First-principles data

| compound | symmetry | method | result |
|---|---|---|---|
| monoclinic CaCrO$_2$Br | C2/m | r2SCAN+U shifted to the HSE06 gap | long-wavelength refractive index 1.93; high-frequency dielectric constant 3.72; real part of the complex refractive index at 589 nm 1.97; birefringence Δn at long wavelengths 0.047; optical anisotropy Δn (589 nm) 0.051; Abbe number (ν$_d$) 29 |
| trigonal Ta$_3$Mn$_7$FeAl | P3m1 | r2SCAN | Fe spin moment magnitude (with SOC) 1.93 μB |